Calculated properties

BEEF-vdW gives CdSiTeO6 (space group P312) a bulk modulus B_0 of 123 GPa. PBEsol gives tetragonal KLiMgS2 (space group I-4m2) a bulk modulus B_0 of 28 GPa. PBEsol gives orthorhombic Ni5AgSn2 (space group Amm2) a bulk modulus B_0 of 172 GPa. PBEsol predicts that Ba2Al7Sn (space group P-4m2) has a bulk modulus B_0 of 53 GPa.